## O hopping along Si⁴⁺-N(for O)-Si⁴⁺ in amorphous SiO2, model G (across 21: Si-O-Si 130°)
PET-MAD (a learned potential) results
energy change in the hop: 0.0974 eV
migration barrier: 0.285 eV

## silicon contacted by amorphous Ti<sub>0.50</sub>Si<sub>0.50</sub> (sample 8) with B in place of Si at site 1 of plane 1 (4 neighboring Si atoms)
PET-MAD (a learned potential, unrelaxed) results
segregation energy from the bulk: -0.275 eV

## substitutional As on Si site 3 of plane 5, with 4 Si nearest neighbors, in wide sample 1 of an amorphous Ti<sub>0.50</sub>Si<sub>0.50</sub> contact to Si
a tunnelling model on r²SCAN (VASP, relaxed) results
log10 of the contact resistivity in Ω cm²: -9.49

## O adlayer on a monolayer Li film on Pt(111) under an imposed strain of +9%
PET-MAD (a learned potential) results
O adsorption energy at 1/4 ML: -4.20 eV
O adsorption energy from 1/4 to 1/2 ML: -3.67 eV
O adsorption energy from 1/2 to 1 ML: -3.23 eV
upright O vibration at 1/4 ML: 380 cm⁻¹

## Σ13(510) grain boundary in W (second structure) with Cl at interstitial site 1
PET-MAD (a learned potential) results
segregation energy per defect: -4.66 eV
excess volume: 0.575 Å

## O/Ir(111) (ε = +1.5%)
r²SCAN (VASP, four layers) results
O adsorption energy at 1/4 ML: -1.82 eV
change in work function at 1/4 ML: 0.11 eV
upright O vibration at 1/4 ML: 486 cm⁻¹

## Ge hopping along Ge(for Si⁴⁺)-O-Si⁴⁺ in amorphous SiO2, model G (across 21: Si-O-Si 130°)
PET-MAD (a learned potential) results
energy change in the hop: 1.46 eV
migration barrier: 1.88 eV

## S substituting for Ge in plane 4 (site 4, 3 Ge and 1 Si neighbors) at the a-Ti<sub>0.50</sub>(Si,Ge)0.50/Si<sub>0.5</sub>Ge<sub>0.5</sub> interface, sample 2
r²SCAN (VASP, relaxed) results
segregation energy from the bulk: -0.464 eV
shift of the electron barrier: -0.352 eV
volume added by the dopant: 3.17 Å³

## O/Ru(0001) system after a total O<sub>2</sub> exposure of 20 L at T = 600 K
kinetic Monte Carlo on r²SCAN (our DFT code) results
oxygen coverage: 0.39 ML

## Mo Σ9(114) GB with two C interstitials (sites 1 and 3) and one Mo vacancy at the large-volume site (2× supercell)
r²SCAN (CP2K, on a learned potential's structure) results
specific resistance: 1.149 fΩ m²

## single As hop via Si⁰-Si²⁺-O (Si(001)/SiO<sub>2</sub> interface, model A, entry no. 32, r(Si-Si) = 2.36 Å, θ(Si-O-Si) = 142°, strain ε = -7.5%)
PET-MAD (a learned potential) results
formation energy relative to the atom in crystalline Si: 3.31 eV
energy change in the hop: 0.818 eV

## O<sub>2</sub> on the Co(0001) surface with 3/4 monolayer of preadsorbed oxygen
PET-MAD (a learned potential) results
O2 dissociation barrier: 0.00 eV
O2 dissociative adsorption energy: -3.12 eV

## Σ13(134) rhodium grain boundary
PET-MAD (a learned potential) results
boundary energy: 1.42 J/m²
excess volume: 0.323 Å

## oxygen on a monolayer of Ru on Pt(111), after 30 L of O2 at 400 K
kinetic Monte Carlo on the mean of r²SCAN and BEEF-vdW results
oxygen coverage: 0.71 ML

## a Σ9(114) grain boundary in Mo
PET-MAD (a learned potential) results
boundary energy: 1.85 J/m²
excess volume: 0.221 Å

## a Σ11(113) grain boundary in Cu with O in hole 1, in a 2-fold cell
LDA (CP2K, unrelaxed, minimal basis) results
specific resistance: 0.5842 fΩ m²

## O on Al–Re–Al(111)
the mean of r²SCAN and BEEF-vdW results
O adsorption energy at 1/4 ML: -4.35 eV
O adsorption energy from 1/4 to 1/2 ML: -4.34 eV
O adsorption energy from 1/2 to 1 ML: -5.28 eV
upright O vibration at 1/4 ML: 456 cm⁻¹
energy of swapping the top two layers under oxygen: 1.4 eV/atom

## 2-fold supercell of the iridium Σ3(111) grain boundary containing interstitial carbon at position 1
PET-MAD (a learned potential) results
segregation energy per defect: -0.0723 eV
boundary energy: 0.00575 J/m²
excess volume: 0.526 Å

## Si hopping along Ge(for Si²⁺)-O-Si²⁺ at a Si(001)/SiO2 interface, model A (across 10: Si-O-Si 139°) at +6.0% strain
r²SCAN (VASP, on a learned potential's structure) results
energy change in the hop: 0.913 eV
migration barrier: 2.17 eV

## Σ17(334) molybdenum grain boundary with boron segregated to interstitial site 1
PET-MAD (a learned potential) results
segregation energy per defect: -2.24 eV
boundary energy: 0.562 J/m²
excess volume: 0.375 Å

## ruthenium (10-11) grain boundary co-doped with carbon (interstitial site 1) and sulfur (tight substitutional site)
LDA (SIESTA, unrelaxed, basis: double-ζ polarised, transmission mesh ang: 100) results
specific resistance: 0.7447 fΩ m²

## oxygen on a monolayer of Pb on Pb on Th(111)
PET-MAD (a learned potential) results
O adsorption energy at 1/4 ML: -2.87 eV
O adsorption energy from 1/4 to 1/2 ML: -2.19 eV
O adsorption energy from 1/2 to 1 ML: -2.82 eV
upright O vibration at 1/4 ML: 190 cm⁻¹

## O/Be(0001) (ε = -4.9%)
r²SCAN (our DFT code) results
remark: may be unconverged
change in work function at 1/4 ML: 0.47 eV

## Mo Σ13(320) GB with substitutional S at the small-volume site
LDA (SIESTA, on a learned potential's structure, single-ζ, mesh ang: 28, reach ang: 12, transmission mesh ang: 130) results
specific resistance: 0.7816 fΩ m²